compound, space group, system, functional, remark, result
amorphous In-Ga-Zn oxide (In:Ga:Zn = 1:3:6), -, "Zn atom (neighbours O at 1.90, 1.93 and 2.08 Å; H at 1.68 Å; nearest metal Ga at 3.05 Å; 1.68 Å from the defect) at an O vacancy holding one H (charge -1; as H on metal; the missing O was bonded to 2 Ga and 2 Zn; nearest metals Ga at 1.3 Å, Zn at 1.8 Å, Zn at 2.0 Å, Zn at 3.1 Å and Ga at 3.6 Å)", LAK ΔSCF on r²SCAN geometries, "not checked against measurements; a learned potential made the glass; metals trap two of the electrons, and in HSE06 such forms are almost never as stable as charge +1; includes a lasting rearrangement of the glass; without the cell's charged background, about 0.2 eV higher per unit of positive charge", Zn 2p XPS binding energy shift vs. the mean over Zn atoms in the defect-free film -0.38 eV
CTa, "Fm-3m, #225", Cl at a vacancy trap on the C sublattice, r²SCAN, "not checked against measurements; the small cell strains the interstitial, raising its energy", log₁₀(N_vac/N_host) for a trapped Cl fraction of 0.5 at T = 100 °C -73.7; log₁₀(N_vac/N_host) for a trapped Cl fraction of 0.5 at T = 400 °C -40.5; log₁₀(N_vac/N_host) for a trapped Cl fraction of 0.5 at T = 800 °C -25.1
"H adsorbed on clean Al(111), coverage 3.6 nm⁻²", -, "reaction 1/2 H2(g) → H(surface), simulation cell with a 0.83 nm² cross-section parallel to the surface", r²SCAN+rVV10, this method missed its lab check, "cumulative average reaction energy up to this coverage, starting from zero 0.22 eV; mean energy of reaction for raising the coverage from 1.2 per nm² to this value 0.24 eV"
gas-phase dissociative ionization e⁻ + AlH(tBu) → AlH⁺ + tBu + 2 e⁻, -, -, ωB97M-V//ωB97X-D3(BJ), not checked against measurements, 0 K thermochemical threshold energy 9.47 eV